Calculations on RbAlSb2 (Cc) with r²SCAN+rVV10 yield a net magnetization of 0.00 Bohr magnetons per atom.

With DFT (PBE), we obtain for Hf3AuO (Pm-3m) a net magnetization of 0.00 Bohr magnetons per atom.

Calculations on NbSrF6 (Fm-3m, #225) with DFT (r2SCAN) (remark: the magnetic order is undecided) yield a net magnetization of 0.00 Bohr magnetons per atom.

Calculations on Fe2GeO5 (Cc) with r²SCAN+U yield a net magnetization of 0.00 Bohr magnetons per atom.

With DFT (r2SCAN), we obtain for HfMnIr2 (Fm-3m) a net magnetization of 1.25 Bohr magnetons per atom.

Calculations on MnCl2 (I-42d, #122) with DFT (r2SCAN) yield a net magnetization of 0.00 Bohr magnetons per atom.

Calculations on Zr4H3 (I4_1/amd, #141) with DFT (r2SCAN) yield a net magnetization of 0.00 Bohr magnetons per atom.

With r²SCAN+rVV10, we obtain for CaCrCl4 (P-1) a net magnetization of 0.00 Bohr magnetons per atom.

With r²SCAN+rVV10, we obtain for MnOF (Pmmn, #59) a net magnetization of 0.00 Bohr magnetons per atom.

With DFT (r2SCAN), we obtain for LaOBr (P4/nmm, #129) a net magnetization of 0.00 Bohr magnetons per atom.

With DFT (r2SCAN), we obtain for Lu2CaO4 (R3m, #160) a net magnetization of 0.00 Bohr magnetons per atom.

Calculations on Nb2CdBa3O9 (P-3m1, #164) with DFT (r2SCAN) yield a net magnetization of 0.00 Bohr magnetons per atom.

With DFT (r2SCAN), we obtain for BaLa4Bi4Te (I4/mmm) a net magnetization of 0.00 Bohr magnetons per atom.

With DFT (r2SCAN), we obtain for Co5Fe4Ge3 (P3m1, #156) a net magnetization of 1.42 Bohr magnetons per atom.

Calculations on LiBaLaWO6 (I-4) with hybrid DFT (HSE06) yield a net magnetization of 0.00 Bohr magnetons per atom.

Calculations on Bi6Ga2Ba7 (R3, #146) with DFT (r2SCAN) yield a net magnetization of 0.00 Bohr magnetons per atom.

With DFT (r2SCAN), we obtain for RaBa2O6 (I4/mmm, #139) a net magnetization of 0.00 Bohr magnetons per atom.

Calculations on CoSiO6H6 (P1, #1) with r²SCAN+rVV10 yield a net magnetization of 0.00 Bohr magnetons per atom.

With r²SCAN+rVV10, we obtain for Ni3W3C (Fd-3m, #227) a net magnetization of 0.00 Bohr magnetons per atom.

Calculations on ZnCu2Cl4 (I-4, #82) with DFT (r2SCAN) yield a net magnetization of 0.00 Bohr magnetons per atom.

Calculations on ZnIr2Ru (Cmcm, #63) with DFT (PBE) yield a net magnetization of 0.25 Bohr magnetons per atom.

Calculations on vacancy-ordered double perovskite HfCs2Cl6 with r²SCAN0 yield a net magnetization of 0.00 Bohr magnetons per atom.

Calculations on Cs2Ag2CrSe4 (Ibam) with r²SCAN+rVV10 (remark: the magnetic order is undecided) yield a net magnetization of 0.22 Bohr magnetons per atom.

With hybrid DFT (HSE06), we obtain for AcLuO3 (Imma, #74) a net magnetization of 0.00 Bohr magnetons per atom.